First-principles data

LAK run on MoNi4 (space group I4/m), r2SCAN structure finished: ρ₀λ product along a (constant mean free path approximation) = 12.4 ×10⁻¹⁶ Ω m², ρλ along the c axis at constant λ = 8.94 ×10⁻¹⁶ Ω m², ρλ product (constant mean free path, from the direction-averaged conductivity) = 11.0 ×10⁻¹⁶ Ω m²
LAK run on orthorhombic Re₃B (space group #63) (remark: not checked against measurements; the lattice has imaginary phonons at 295 K in one or more functionals) finished: ρ₀λ product along a (constant mean free path approximation) = 7.34 ×10⁻¹⁶ Ω m², ρ₀λ product along b (constant mean free path approximation) = 16.8 ×10⁻¹⁶ Ω m², ρλ along the c axis at constant λ = 8.13 ×10⁻¹⁶ Ω m², orientation-averaged ρ₀λ figure of merit in the constant-mean-free-path approximation = 9.41 ×10⁻¹⁶ Ω m²
RPBE run on tetragonal calcium nickel nitride (CaNiN) (space group #131) (remark: not checked against measurements) finished: ρ₀λ product along a (constant mean free path approximation) = 9.73 ×10⁻¹⁶ Ω m², ρλ along the c axis at constant λ = 386 ×10⁻¹⁶ Ω m², orientation-averaged ρ₀λ figure of merit in the constant-mean-free-path approximation = 14.4 ×10⁻¹⁶ Ω m²
HSE run on CaPdIn (space group Pnma), r2SCAN structure, axes b < a < c finished: ρ₀λ product along a (constant mean free path approximation) = 19.4 ×10⁻¹⁶ Ω m², ρ₀λ product along b (constant mean free path approximation) = 11.6 ×10⁻¹⁶ Ω m², ρλ along the c axis at constant λ = 23.6 ×10⁻¹⁶ Ω m², ρλ product (constant mean free path, from the direction-averaged conductivity) = 16.6 ×10⁻¹⁶ Ω m²
GGA-PBEsol run on orthorhombic CoMo₃B₃ (space group #63), crystal structure from r²SCAN, cell edges a, b, c in order of increasing length finished: ρ₀λ product along a (constant mean free path approximation) = 14.5 ×10⁻¹⁶ Ω m², ρ₀λ product along b (constant mean free path approximation) = 21.3 ×10⁻¹⁶ Ω m², ρλ along the c axis at constant λ = 12.7 ×10⁻¹⁶ Ω m², ρλ product (constant mean free path, from the direction-averaged conductivity) = 15.4 ×10⁻¹⁶ Ω m²
GGA-PBEsol run on L12 Ag₃Mg (remark: not checked against measurements) finished: ρ₀λ figure of merit in the constant-mean-free-path approximation = 8.57 ×10⁻¹⁶ Ω m²
RPBE run on cubic InMgLi₂ (space group #225) (remark: not checked against measurements) finished: ρ₀λ figure of merit in the constant-mean-free-path approximation = 11.6 ×10⁻¹⁶ Ω m²
HSE run on tetragonal Ga₅Ni (space group #140), structure optimized with r2SCAN finished: ρ₀λ product along a (constant mean free path approximation) = 25.1 ×10⁻¹⁶ Ω m², ρλ along the c axis at constant λ = 11.0 ×10⁻¹⁶ Ω m², ρλ product (constant mean free path, from the direction-averaged conductivity) = 17.6 ×10⁻¹⁶ Ω m²
LAK run on YAuIn (space group P-62m), r2SCAN structure finished: ρ₀λ product along a (constant mean free path approximation) = 68.4 ×10⁻¹⁶ Ω m², ρλ along the c axis at constant λ = 10.7 ×10⁻¹⁶ Ω m², ρλ product (constant mean free path, from the direction-averaged conductivity) = 24.4 ×10⁻¹⁶ Ω m²
r²SCAN run on orthorhombic VHfP (space group #62), crystal structure from r2SCAN, cell edges b, a, c in order of increasing length finished: ρ₀λ product along a (constant mean free path approximation) = 19.9 ×10⁻¹⁶ Ω m², ρ₀λ product along b (constant mean free path approximation) = 26.2 ×10⁻¹⁶ Ω m², ρλ along the c axis at constant λ = 20.8 ×10⁻¹⁶ Ω m², ρλ product (constant mean free path, from the direction-averaged conductivity) = 22.0 ×10⁻¹⁶ Ω m²
r2SCAN with spin–orbit coupling run on hexagonal Sn₃Zr₅Se (space group #193), structure optimized with r2SCAN finished: ρ₀λ product along a (constant mean free path approximation) = 48.2 ×10⁻¹⁶ Ω m², ρλ along the c axis at constant λ = 24.9 ×10⁻¹⁶ Ω m², ρλ product (constant mean free path, from the direction-averaged conductivity) = 36.7 ×10⁻¹⁶ Ω m²
r²SCAN run on tetragonal NiLaBN (space group #129), structure optimized with r2SCAN finished: ρ₀λ product along a (constant mean free path approximation) = 10.1 ×10⁻¹⁶ Ω m², ρλ along the c axis at constant λ = 19.6 ×10⁻¹⁶ Ω m², ρλ product (constant mean free path, from the direction-averaged conductivity) = 12.1 ×10⁻¹⁶ Ω m²
r²SCAN run on tetragonal ZnIr₂B₂ (space group #139), structure optimized with r2SCAN finished: ρ₀λ product along a (constant mean free path approximation) = 26.6 ×10⁻¹⁶ Ω m², ρλ along the c axis at constant λ = 134 ×10⁻¹⁶ Ω m², ρλ product (constant mean free path, from the direction-averaged conductivity) = 36.3 ×10⁻¹⁶ Ω m²
r2SCAN with spin–orbit coupling run on hexagonal Co₃ZrB₂ (space group #191) (remark: not checked against measurements; the phonons aren't converged; the lattice has imaginary phonons at 295 K in one or more functionals) finished: ρ₀λ product along a (constant mean free path approximation) = 22.9 ×10⁻¹⁶ Ω m², ρλ along the c axis at constant λ = 5.04 ×10⁻¹⁶ Ω m², orientation-averaged ρ₀λ figure of merit in the constant-mean-free-path approximation = 10.5 ×10⁻¹⁶ Ω m²
HSE run on rhombohedral Ag₂Sr₃ (space group #148), structure optimized with r2SCAN finished: ρ₀λ product along a (constant mean free path approximation) = 33.3 ×10⁻¹⁶ Ω m², ρλ along the c axis at constant λ = 24.3 ×10⁻¹⁶ Ω m², ρλ product (constant mean free path, from the direction-averaged conductivity) = 29.6 ×10⁻¹⁶ Ω m²
LAK run on tetragonal Cu₂CaGe₂ (space group #139), structure optimized with r2SCAN finished: ρ₀λ product along a (constant mean free path approximation) = 14.6 ×10⁻¹⁶ Ω m², ρλ along the c axis at constant λ = 9.89 ×10⁻¹⁶ Ω m², ρλ product (constant mean free path, from the direction-averaged conductivity) = 12.6 ×10⁻¹⁶ Ω m²
LAK run on cubic Os₄LaAs₁₂ (space group #204), structure optimized with r2SCAN finished: ρ₀λ figure of merit in the constant-mean-free-path approximation = 32.8 ×10⁻¹⁶ Ω m²
LAK run on orthorhombic PtCaGe₂ (space group #71), crystal structure from r²SCAN, cell edges a, b, c in order of increasing length finished: ρ₀λ product along a (constant mean free path approximation) = 14.8 ×10⁻¹⁶ Ω m², ρ₀λ product along b (constant mean free path approximation) = 40.7 ×10⁻¹⁶ Ω m², ρλ along the c axis at constant λ = 25.8 ×10⁻¹⁶ Ω m², ρλ product (constant mean free path, from the direction-averaged conductivity) = 22.9 ×10⁻¹⁶ Ω m²
LAK run on tetragonal AuZr₂ (space group #139), structure optimized with r2SCAN (remark: the lattice has imaginary phonons at 295 K in one or more functionals) finished: ρ₀λ product along a (constant mean free path approximation) = 19.3 ×10⁻¹⁶ Ω m², ρλ along the c axis at constant λ = 23.5 ×10⁻¹⁶ Ω m², ρλ product (constant mean free path, from the direction-averaged conductivity) = 20.5 ×10⁻¹⁶ Ω m²
LAK run on trigonal Ti₃O (space group #149), structure optimized with r2SCAN finished: ρ₀λ product along a (constant mean free path approximation) = 42.7 ×10⁻¹⁶ Ω m², ρλ along the c axis at constant λ = 25.6 ×10⁻¹⁶ Ω m², ρλ product (constant mean free path, from the direction-averaged conductivity) = 35.0 ×10⁻¹⁶ Ω m²
r2SCAN with spin–orbit coupling run on orthorhombic Ru₂Si (space group #62) (remark: not checked against measurements) finished: ρ₀λ product along a (constant mean free path approximation) = 16.7 ×10⁻¹⁶ Ω m², ρ₀λ product along b (constant mean free path approximation) = 9.24 ×10⁻¹⁶ Ω m², ρλ along the c axis at constant λ = 16.6 ×10⁻¹⁶ Ω m², orientation-averaged ρ₀λ figure of merit in the constant-mean-free-path approximation = 13.1 ×10⁻¹⁶ Ω m²
r2SCAN with spin–orbit coupling run on hexagonal GaCuZr (space group #194), structure optimized with r2SCAN (remark: the lattice has imaginary phonons at 295 K in one or more functionals) finished: ρ₀λ product along a (constant mean free path approximation) = 12.1 ×10⁻¹⁶ Ω m², ρλ along the c axis at constant λ = 9.06 ×10⁻¹⁶ Ω m², ρλ product (constant mean free path, from the direction-averaged conductivity) = 10.9 ×10⁻¹⁶ Ω m²
r²SCAN run on LuRh4B4 (space group P42/nmc), r2SCAN structure finished: ρ₀λ product along a (constant mean free path approximation) = 13.1 ×10⁻¹⁶ Ω m², ρλ along the c axis at constant λ = 15.1 ×10⁻¹⁶ Ω m², ρλ product (constant mean free path, from the direction-averaged conductivity) = 13.7 ×10⁻¹⁶ Ω m²
r2SCAN with spin–orbit coupling run on hexagonal AuLuGe (space group #186), structure optimized with r2SCAN finished: ρ₀λ product along a (constant mean free path approximation) = 114 ×10⁻¹⁶ Ω m², ρλ along the c axis at constant λ = 210 ×10⁻¹⁶ Ω m², ρλ product (constant mean free path, from the direction-averaged conductivity) = 135 ×10⁻¹⁶ Ω m²
HSE run on gamma-molybdenum monocarbide (space group #187), structure optimized with r2SCAN finished: ρ₀λ product along a (constant mean free path approximation) = 18.5 ×10⁻¹⁶ Ω m², ρλ along the c axis at constant λ = 23.8 ×10⁻¹⁶ Ω m², ρλ product (constant mean free path, from the direction-averaged conductivity) = 20.0 ×10⁻¹⁶ Ω m²
r²SCAN run on rhombohedral Sn₄Li₅Na (space group #160), structure optimized with r2SCAN finished: ρ₀λ product along a (constant mean free path approximation) = 35.5 ×10⁻¹⁶ Ω m², ρλ along the c axis at constant λ = 37.7 ×10⁻¹⁶ Ω m², ρλ product (constant mean free path, from the direction-averaged conductivity) = 36.2 ×10⁻¹⁶ Ω m²
r2SCAN with spin–orbit coupling run on orthorhombic AlLuB₄ (space group #65), r2SCAN-relaxed structure, c < a < b finished: ρ₀λ product along a (constant mean free path approximation) = 30.5 ×10⁻¹⁶ Ω m², ρ₀λ product along b (constant mean free path approximation) = 42.0 ×10⁻¹⁶ Ω m², ρλ along the c axis at constant λ = 12.4 ×10⁻¹⁶ Ω m², ρλ product (constant mean free path, from the direction-averaged conductivity) = 21.9 ×10⁻¹⁶ Ω m²
r²SCAN run on CaF2-type platinum dialuminide, structure optimized with r2SCAN finished: ρ₀λ figure of merit in the constant-mean-free-path approximation = 8.19 ×10⁻¹⁶ Ω m²
r²SCAN run on orthorhombic Pd₂Sb (space group #36), crystal structure from r2SCAN, cell edges a, c, b in order of increasing length finished: ρ₀λ product along a (constant mean free path approximation) = 25.5 ×10⁻¹⁶ Ω m², ρ₀λ product along b (constant mean free path approximation) = 28.0 ×10⁻¹⁶ Ω m², ρλ along the c axis at constant λ = 30.2 ×10⁻¹⁶ Ω m², ρλ product (constant mean free path, from the direction-averaged conductivity) = 27.8 ×10⁻¹⁶ Ω m²
r2SCAN with spin–orbit coupling run on cubic AlRhLi₂ (space group #216), structure optimized with r2SCAN finished: ρ₀λ figure of merit in the constant-mean-free-path approximation = 9.65 ×10⁻¹⁶ Ω m²
r²SCAN run on Ta2N (space group P-31m), r2SCAN structure finished: ρ₀λ product along a (constant mean free path approximation) = 24.0 ×10⁻¹⁶ Ω m², ρλ along the c axis at constant λ = 10.3 ×10⁻¹⁶ Ω m², ρλ product (constant mean free path, from the direction-averaged conductivity) = 16.7 ×10⁻¹⁶ Ω m²
GGA-PBEsol run on orthorhombic Pb₂Pd₃As (space group #36), DFT structure at the r2SCAN level, a axis longest and c shortest finished: ρ₀λ product along a (constant mean free path approximation) = 27.5 ×10⁻¹⁶ Ω m², ρ₀λ product along b (constant mean free path approximation) = 22.5 ×10⁻¹⁶ Ω m², ρλ along the c axis at constant λ = 22.9 ×10⁻¹⁶ Ω m², ρλ product (constant mean free path, from the direction-averaged conductivity) = 24.1 ×10⁻¹⁶ Ω m²